DFT results

- MgO (Fm-3m), P on O's site, charge +2, spin 1/2, about C2 symmetry, nucleus: O with 6 Mg at 2.09 to 2.20 Å, 2.81 Å from the atom with the most spin, mean of 2 alike: r2SCAN on HSE06 geometries (remark: this charge is never the stable one) oxygen-17 quadrupole coupling constant (QCC) 1.06 MHz, Voronoi spin population of the atom 0.054 electrons
- m-hafnia, V$_{O}$–C$_{O}$ center, charge +1, spin 1/2, on the O site with 4 Hf at a mean 2.20 Å and the O site with 3 Hf at a mean 2.08 Å, about C1 symmetry, nucleus: O with 3 Hf at 2.01 to 2.17 Å, 3.03 Å from the atom with the most spin: r2SCAN on HSE06 geometries (remark: this charge is never the stable one) oxygen-17 quadrupole coupling constant (QCC) 0.75 MHz, Voronoi spin population of the atom 0.023 electrons